Crystal & Symmetry & Case & measured & Method & Remark & Energy of formation [eV per atom] \\
\hline
SrPd2Al & Pmmn & - & - & GGA-PBEsol & - & -0.73 \\
Sr₂Ca₂NiCo₃ & Pm, monoclinic & 2/2 SL & - & MACE-MPA-0 (machine-learned potential) & - & 0.15 \\
ZrNbAl & P4/nmm, tetragonal & - & - & PET-MAD-S 1.6 (machine-learned potential) & - & -0.32 \\
CaSnO₃ & Cmcm, orthorhombic & - & - & HSE & - & -2.26 \\
SrRhNiBi2 & P4/nmm & - & - & TPSS & doubtful: it includes the strain energy of another functional's geometry & -0.33 \\
Ni2AlB2 & Cmmm & - & - & SCAN & doubtful: it includes the strain energy of another functional's geometry & -0.27 \\
CaPd₂SiP & I4mm, tetragonal & - & - & LAK & doubtful: it includes the strain energy of another functional's geometry & -0.76 \\
CaMgPb₂P₄ & I4̄, tetragonal & 3/3 SL & - & HSE & - & -0.21 \\
Pt₄CoNi & P4/mmm, tetragonal & 1/1 SL & - & GGA-PBEsol & - & -0.08 \\
CrMoP₂ & P6̄m2, hexagonal & 2/2 SL & - & r²SCAN+rVV10 & doubtful: it includes the strain energy of another functional's geometry & -0.53 \\
Co₂Ag & I4/mmm, tetragonal & - & - & WC & - & 0.27 \\
CoNiPt₂ & Pmmm, orthorhombic & 2/2 SL & - & PET-OMat-S (machine-learned potential) & - & -0.10 \\
MnCo₃Ga₄ & P4/mmm, tetragonal & - & - & DFT-LDA & - & -0.28 \\
TiMn₂B & Cmcm, orthorhombic & - & - & GGA-PBEsol & - & -0.56 \\
Ti₂Co₃Ir₃ & R3̄m, rhombohedral & 1/1 SL & - & DFT-LDA & - & -0.51 \\
CoNiIr₄Si₄ & P3̄m1, trigonal & 2/2 SL & - & MACE-MPA-0 (machine-learned potential) & - & -0.53 \\
Ti₄Mo & I4/m, tetragonal & - & - & GGA-PBEsol & - & -0.05 \\
Ag₂AuSn & P3m1, trigonal & - & - & GGA-PBEsol & - & 0.06 \\
InCl & Fm3̄m, cubic & - & InCl (P213): formation enthalpy -44.5 kcal/mol (298 K) & r²SCAN & doubtful: it includes the strain energy of another functional's geometry & -0.88 \\
PdPt₂NiGe₂ & P3m1, trigonal & - & - & BEEF-vdW & doubtful: it includes the strain energy of another functional's geometry & -0.32 \\
ordered Mo₀.₅W₀.₅PtPd & Pmm2, orthorhombic & 2/2 SL & - & GGA-PBEsol & - & -0.28 \\
ordered SrGe₀.₂₅Si₀.₇₅ & Pmm2, orthorhombic & - & - & SCAN+rVV10 & doubtful: it includes the strain energy of another functional's geometry & -0.57 \\
TiAl3-type VPd₃ & - & - & - & PET-OMat-S (machine-learned potential) & - & -0.26 \\
ordered HfNbCSe₀.₅S₀.₅ & P3m1, trigonal & 2/2 SL & - & mBEEF & - & -1.04 \\
delafossite CuScO₂ & R3̄m, rhombohedral & - & - & MS2 & - & -2.49 \\
NbRu₃ & P6₃/mmc, hexagonal & - & - & WC & doubtful: it includes the strain energy of another functional's geometry & -0.13 \\
Co₈NiPd & Pmmm, orthorhombic & 1/1 SL & - & MACE-MPA-0 (machine-learned potential) & - & 0.04 \\
W₄Ir₂PtAg & Pmm2, orthorhombic & - & - & vdW-DF-C09 & doubtful: it includes the strain energy of another functional's geometry & -0.05 \\
BaPb2 & P-3m1 & - & - & HSE & - & -0.57 \\
CrFePt₆ & Pmma, orthorhombic & 2/2 SL & - & PET-OMat-S (machine-learned potential) & - & -0.23 \\
Hf2TaNbCr8 & P-4m2 & 1 + 1 superlattice & - & MACE-MPA-0 (machine-learned potential) & - & -0.11 \\
HfZrNi2Au2Si4 & P-4m2 & 1 + 1 superlattice & - & r²SCAN & - & -0.49 \\